Calculated properties

Crystal  Space group  Case  Method  Remark  Isotropic hyperfine coupling constant of ⁶⁷Zn [MHz]  ⁶⁷Zn dipolar hyperfine coupling T (A∥ = a$_{iso}$ + 2T) [MHz]
zinc oxide  -  (Cu$_{Zn}$ + N$_{O}$) complex, charge 0, spin 1, about C1 symmetry, nucleus: Zn with 1 N at 1.96 Å and 3 O at 1.97 to 2.00 Å, 3.16 Å from the atom with the most spin  r²SCAN on HSE06 geometries  the isotropic part lacks core polarization  -10.4  1.30
IGZO  P2/m, monoclinic  (Ga$_{Zn}$ + Vac$_{In}$) complex, Ga and Zn ordered in rows, charge -1, spin 1/2, on the In site with 6 O at a mean 2.19 Å, about Cs symmetry, nucleus: Zn with 5 O at 1.96 to 2.22 Å, 2.02 Å from the atom with the most spin  PBEsol on HSE06 geometries  the isotropic part lacks core polarization  -23.4  5.94